Simulation summary

Cl2PY2 in P-3m1 was studied in r2SCAN+rVV10, where its reflectance (450 nm) equals 28 %, its reflectance (550 nm) equals 21 %, its reflectance (633 nm) equals 11 % and its reflectance (650 nm) equals 10 %. Within DFT-r2SCAN, intermetallic La2Pd3PtSn2 in P3m1 is found to have a reflectance (450 nm) of 38 %, a reflectance (550 nm) of 33 %, a reflectance (633 nm) of 38 % and a reflectance (650 nm) of 41 %. intermetallic Ni2IrSn4 in C2/m was studied in DFT-r2SCAN, where its reflectance (450 nm) equals 46 %, its reflectance (550 nm) equals 51 %, its reflectance (633 nm) equals 52 % and its reflectance (650 nm) equals 52 %. B2EuIr2LaN2 in P4mm was studied in DFT-r2SCAN, where its reflectance (450 nm) equals 34 %, its reflectance (550 nm) equals 43 %, its reflectance (633 nm) equals 45 % and its reflectance (650 nm) equals 45 %. YZrTaN3 (yttrium zirconium tantalum nitride) in P21/m was studied in DFT-r2SCAN, where its reflectance (450 nm) equals 30 %, its reflectance (550 nm) equals 32 %, its reflectance (633 nm) equals 35 % and its reflectance (650 nm) equals 37 %. Within r2SCAN+U, BrF4Pu2 in R-3m is found to have a reflectance (450 nm) of 12 %, a reflectance (550 nm) of 11 %, a reflectance (633 nm) of 11 % and a reflectance (650 nm) of 11 %. Ni2AsSe3 in P-3m1 was studied in r2SCAN+rVV10, where its reflectance (450 nm) equals 61 %, its reflectance (550 nm) equals 63 %, its reflectance (633 nm) equals 62 % and its reflectance (650 nm) equals 62 %. Within DFT-r2SCAN, CFe6Ge2 in P4/mmm is found to have a reflectance (450 nm) of 49 %, a reflectance (550 nm) of 49 %, a reflectance (633 nm) of 55 % and a reflectance (650 nm) of 56 %. intermetallic SrY3Ag4 in P4/mmm was studied in DFT-r2SCAN, where its reflectance (450 nm) equals 37 %, its reflectance (550 nm) equals 36 %, its reflectance (633 nm) equals 45 % and its reflectance (650 nm) equals 49 %. Within DFT-r2SCAN, Zr4ZnAlC2 in P-6m2 is found to have a reflectance (450 nm) of 42 %, a reflectance (550 nm) of 36 %, a reflectance (633 nm) of 41 % and a reflectance (650 nm) of 43 %. Within DFT-r2SCAN, intermetallic YNi2In3 in P6/mmm is found to have a reflectance (450 nm) of 50 %, a reflectance (550 nm) of 50 %, a reflectance (633 nm) of 47 % and a reflectance (650 nm) of 47 %. Within DFT-r2SCAN, intermetallic Li4CdAl3 in P-4m2 is found to have a reflectance (450 nm) of 61 %, a reflectance (550 nm) of 53 %, a reflectance (633 nm) of 50 % and a reflectance (650 nm) of 48 %. Within DFT-r2SCAN, intermetallic Ta8Tc in I4/mmm is found to have a reflectance (450 nm) of 52 %, a reflectance (550 nm) of 49 %, a reflectance (633 nm) of 48 % and a reflectance (650 nm) of 49 %. MgAu2Zn4 in P42/mnm was studied in DFT-r2SCAN, where its reflectance (450 nm) equals 70 %, its reflectance (550 nm) equals 66 %, its reflectance (633 nm) equals 65 % and its reflectance (650 nm) equals 66 %. CoNiP (cobalt nickel phosphide) in Pnma was studied in DFT-r2SCAN, where its reflectance (450 nm) equals 47 %, its reflectance (550 nm) equals 52 %, its reflectance (633 nm) equals 54 % and its reflectance (650 nm) equals 54 %. LaRuGa in Pnma was studied in DFT-r2SCAN, where its reflectance (450 nm) equals 59 %, its reflectance (550 nm) equals 58 %, its reflectance (633 nm) equals 60 % and its reflectance (650 nm) equals 60 %. ZrCu2P2 (zirconium copper phosphide) in Cmcm was studied in DFT-r2SCAN, where its reflectance (450 nm) equals 50 %, its reflectance (550 nm) equals 54 %, its reflectance (633 nm) equals 55 % and its reflectance (650 nm) equals 55 %. Within DFT-r2SCAN, Ba3BiO9Te2 in P-3m1 is found to have a reflectance (450 nm) of 20 %, a reflectance (550 nm) of 15 %, a reflectance (633 nm) of 14 % and a reflectance (650 nm) of 15 %. intermetallic SrAu2GaAl in P4/nmm was studied in DFT-r2SCAN, where its reflectance (450 nm) equals 69 %, its reflectance (550 nm) equals 74 %, its reflectance (633 nm) equals 76 % and its reflectance (650 nm) equals 75 %. Within DFT-r2SCAN, Gd2Ge2OSr2 in I4/mmm is found to have a reflectance (450 nm) of 42 %, a reflectance (550 nm) of 38 %, a reflectance (633 nm) of 39 % and a reflectance (650 nm) of 40 %. intermetallic LaRhZn11 in C2/m was studied in DFT-r2SCAN, where its reflectance (450 nm) equals 61 %, its reflectance (550 nm) equals 62 %, its reflectance (633 nm) equals 61 % and its reflectance (650 nm) equals 62 %. Within DFT-r2SCAN, HfPt6Sn in P4/mmm is found to have a reflectance (450 nm) of 61 %, a reflectance (550 nm) of 54 %, a reflectance (633 nm) of 57 % and a reflectance (650 nm) of 58 %. La2Co3Si (lanthanum cobalt silicide) in R-3m was studied in DFT-r2SCAN, where its reflectance (450 nm) equals 53 %, its reflectance (550 nm) equals 57 %, its reflectance (633 nm) equals 57 % and its reflectance (650 nm) equals 56 %. intermetallic Y5Au2Bi in I4/mcm was studied in DFT-r2SCAN, where its reflectance (450 nm) equals 36 %, its reflectance (550 nm) equals 41 %, its reflectance (633 nm) equals 49 % and its reflectance (650 nm) equals 50 %. Within DFT-r2SCAN, CNi2SiY2 in Immm is found to have a reflectance (450 nm) of 44 %, a reflectance (550 nm) of 45 %, a reflectance (633 nm) of 41 % and a reflectance (650 nm) of 41 %. ScGa2 in Cmmm was studied in DFT-r2SCAN, where its reflectance (450 nm) equals 58 %, its reflectance (550 nm) equals 60 %, its reflectance (633 nm) equals 61 % and its reflectance (650 nm) equals 61 %. Within DFT-r2SCAN, γ-As2Rh2Sr is found to have a reflectance (450 nm) of 39 %, a reflectance (550 nm) of 42 %, a reflectance (633 nm) of 46 % and a reflectance (650 nm) of 46 %. MoRh6Zn5 in Cmmm was studied in DFT-r2SCAN, where its reflectance (450 nm) equals 60 %, its reflectance (550 nm) equals 59 %, its reflectance (633 nm) equals 59 % and its reflectance (650 nm) equals 59 %. intermetallic Sr3Au3Sn2 in Cmcm was studied in DFT-r2SCAN, where its reflectance (450 nm) equals 47 %, its reflectance (550 nm) equals 51 %, its reflectance (633 nm) equals 52 % and its reflectance (650 nm) equals 52 %. Within DFT-r2SCAN, Y2Ni12Si7 (yttrium nickel silicide) in P-6 is found to have a reflectance (450 nm) of 45 %, a reflectance (550 nm) of 48 %, a reflectance (633 nm) of 53 % and a reflectance (650 nm) of 54 %. Within DFT-r2SCAN, intermetallic Sc4RhAgGa2 in R-3m is found to have a reflectance (450 nm) of 38 %, a reflectance (550 nm) of 41 %, a reflectance (633 nm) of 42 % and a reflectance (650 nm) of 42 %. LaTc2C2 (lanthanum technetium carbide) in Fddd was studied in DFT-r2SCAN, where its reflectance (450 nm) equals 44 %, its reflectance (550 nm) equals 46 %, its reflectance (633 nm) equals 54 % and its reflectance (650 nm) equals 53 %.